DFT results

V₂Cl₃Br₃ (space group P6̄2m) by r2SCAN+D3(BJ) => formation energy per atom -1.5 eV/atom
Ge7SiC4 (space group P3m1), neutral C vacancy (site 1 of 4), 36-atom cell by r2SCAN => average outward movement of the atoms coordinating the defect site -0.268 Å, maximum change in position of a host atom 1.497 Å
In2GaAlAs4 (space group P-4m2), neutral In vacancy, 32-atom cell, from the pure elements by LDA (remark: doubtful: it includes the strain energy of another functional's geometry) => ΔEf 3.5 eV
V3W5 (space group Im-3m), Zr substituting for W (next to 8 W), 1 in 20 by PBEsol => density of states within about 0.4 eV of the Fermi energy 0.705 states/eV per atom
TiCrN (space group P4/nmm), neutral Ti-on-Cr antisite, 24-atom cell by HSE06 => density of states within about 0.4 eV of the Fermi energy 0.402 states/eV per atom
SiSn(1 1 0) surface (space group P4₃22), 8.5 Å slab, dangling bonds saturated with H by HSE06 => calculated band gap Eg 1.5 eV
Cd₃Hg₃S₄Se₂ (space group P3m1), I dopant on a Se site (next to 4 Cd), 1/6 substitution by PBEsol+D3 (remark: doubtful: it includes the strain energy of another functional's geometry) => energy of substitution 0.5 eV
hafnium zirconium nitride Hf₂ZrN₂ (space group R3m) by PET-OMat-S (machine-learned potential) => bulk modulus B 177 GPa
Sr2LuBiO6 (space group P21/c), Hf substituting for Lu, 1 in 4 by HSE06 (remark: doubtful: it includes the strain energy of another functional's geometry) => energy of substitution -0.3 eV
Ag-Al compound AgAl₃ (space group P4/nmm), (1 1 0) surface, thickness t = 10.2 Å by r2SCAN => ⟨dNN⟩ 2.808 Å, height difference between the highest and lowest nuclei in the film 8.214 Å, minimum interatomic distance 2.751 Å
Ta-Mo compound Ta₂Mo (space group P4/mmm) by PBEsol+DMFT => calculated band gap Eg 0.0 eV
Ni-Al compound Ni₅Al (space group P6̄2m), (101̄0) surface, thickness t = 7.4 Å by PBEsol => total magnetic moment per atom 0.3 μB/atom